First-principles data

MnFe (space group P4/mmm) by PET-OMat-S (machine-learned potential) -> E_f 0.00 eV atom⁻¹
Ni2Pt7 (space group Fmmm, orthorhombic) by DFT (PBEsol) -> D_calc 19.38 g cm⁻³, average nearest-neighbor distance 2.640 angstrom, lattice parameter a 3.852 angstrom, unit cell dimension b 11.42 angstrom, lattice parameter c 11.56 angstrom, mean distance d_avg of the 12 nearest atoms from the Ni site 2.677 angstrom